Computed values

WVS2Se2 [P1], substitutional bismuth on the sulfur site (site 4 of 4), 1 of 8 replaced by r²SCAN+D3(BJ) (remark: doubtful: the cells may differ in a second way, such as a distortion that only some of them made, so their differences needn't come from the stated change) -> density of states within about 0.4 eV of the Fermi level 0.488 states/eV per atom
LaZrNi8B2 [P6/mmm], neutral zirconium antisite on the nickel site (6-fold site), 36 atoms per supercell, pure elements as reference by SevenNet-0 (machine-learned potential) -> defect formation energy 0.38 eV
Sn2Si5 [C2/m], B substituting for Si (site 2 of 5), 1 in 30 by HSE06 -> substitution energy 1.56 eV
Au3O4(001) surface [P21/c], 8.1 Å slab by HSEsol -> calculated band gap 0.00 eV